a-InGaZnO4 at a low density of 5.24 g/cm³, O atom (bonded to 2 In and 2 Zn at 1.96 to 2.22 Å), defect-free, melt-quenched sample 3 / r2SCAN with semicore states (remark: such values missed their lab check; a learned potential made the glass) / ¹⁷O C_Q 2.78 MHz
unsupported 6-cation-layer HfO2 (100) slab cleaved from the antipolar Pbca phase, clean (2×1) slab, indexed to a 10.0 Å × 5.2 Å × 5.0 Å cell / one-shot HSE06 on r2SCAN+rVV10 orbitals and geometries (remark: not checked against measurements; the k-mesh can miss a band edge) / ionization energy averaged over both surfaces 8.88 eV / electron affinity χ (two-surface average) 3.31 eV / calculated electronic band gap (counting any surface states) 5.6 eV
gas-phase dissociative electron attachment e⁻ + AlMe2(O2CH) → AlMe2 + O2CH⁻ / ωB97M-V//ωB97X-D3(BJ) (remark: not checked against measurements) / 0 K thermochemical limit for the reaction 2.65 eV
Ta + Tl system (two neutral atoms in free space), lowest-energy state found, with respect to the isolated atoms / scalar-relativistic Hartree-Fock (remark: not checked against measurements; lacks spin-orbit coupling, which matters here) / pair potential V(r) at r = 2 Å 6.165 eV / pair potential V(r) at r = 2.2 Å 2.343 eV / pair potential V(r) at r = 2.4 Å 0.600 eV / pair potential V(r) at r = 2.6 Å -0.096 eV